Computed values

CdThI6 (P-31m) by r2SCAN+rVV10 -> field gradient Vzz (Cd) -1.35 ×10²¹ V/m², field gradient's asymmetry (Cd) 0.00, field gradient Vzz (Th) -4.36 ×10²¹ V/m², field gradient's asymmetry (Th) 0.00, quadrupole coupling size (Th) 328 MHz, highest NQR line (Th) 98.5 MHz